Mn on Ga's site next to interstitial N in wurtzite GaN (P63mc) (charge +1, spin 2, about Cs symmetry) was studied in r2SCAN on HSE06 geometries (remark: a state with opposed spins is lower; not HSE06's ground state), where its N↑ − N↓ summed over all Ga atoms equals 0.14 electrons, its N↑ − N↓ summed over all Mn atoms equals 2.99 electrons and its N↑ − N↓ summed over all N atoms equals 0.87 electrons.